First-principles data

CH2CH2OH adsorbed on Mo(110) with an Cl precoverage of 8.9 nm⁻², cell cross-section 1.12 nm^2 / rev-vdW-DF2 (remark: the layer rearranges into a higher form than its reference, and a lower one may exist) / minimum adsorbate–surface C–Mo distance 2.35 Å / minimum adsorbate–surface H–Mo distance 2.11 Å / minimum adsorbate–surface O–Mo distance 2.15 Å / maximum C–H bond distance in the adsorbate 1.13 Å / r(C–C) within the adsorbate 1.52 Å / r(C–O) within the adsorbate 1.45 Å